Computed values

## LiNbO3-type MgSnO3, point defect Sb_Sn, at the chemical potential limit most favorable to the defect
r2SCAN with HSE06 band edges results
remark: further charges may be stable
formation energy with the Fermi level at midgap: -0.97 eV

## LiNbO3-type ZnSnO3 in R3c, point defect Sn_i, at the chemical potential limit most favorable to the defect
r2SCAN with HSE06 band edges results
remark: further charges may be stable
formation energy with the Fermi level at midgap: -1.96 eV